DFT results

- Mg2GaPN4 [Pmn21]: r²SCAN modulus of rigidity 90 GPa, elastic modulus 231 GPa
- Br32 Cd8 Cu1 In15 [Cm], (1 0 0) slab: r²SCAN γ_surf 0.10 J m⁻²
- Ge1 Nb5 [Cmmm]: LDA mass per unit volume 8.93 g/cm³, ΔE vs. competing phases 71 meV atom⁻¹, N(E_F) 0.81 per eV per atom
- Ni1 Rh1 Sb2 Ti2 [R3m]: r2SCAN+rVV10 formation energy from the elements -0.72 eV per atom
- Co4 Sc1 Zn8 [I4/mmm]: r²SCAN magnetic moment per atom 0.44 Bohr magnetons per atom
- As3 Ca2 Pt7 Sc1 [I-4m2]: r²SCAN mass per unit volume 11.99 g/cm³, ΔE vs. competing phases -16 meV atom⁻¹, cohesion energy 5.36 eV per atom, N(E_F) 0.30 per eV per atom
- Li1 O4 Rb2 V1 [Cmc21], hydrogen in an interstitial position: r2SCAN, against HSE06's band edges depth of the donor charge transition level from the CBM 1.82 eV, deepest defect level measured from the nearest band edge 1.82 eV, acceptor level position above E_v 4.25 eV, defect formation energy of the +1 hydrogen interstitial at the valence band edge with respect to gaseous H2 -1.60 eV
- Al7 O48 Ru1 Y24 [Cm]: r²SCAN modulus of rigidity 69 GPa, elastic modulus 179 GPa